According to vdW-DF2, NMe3 adsorbed on bare cubic TaN(100), distorted (molecular adsorption, coverage 0.65 nm⁻²) (remark: the thin slab distorts; the surface is metastable, as it has a lower form) has a shortest bond from adsorbate N to surface Ta of 2.58 Å.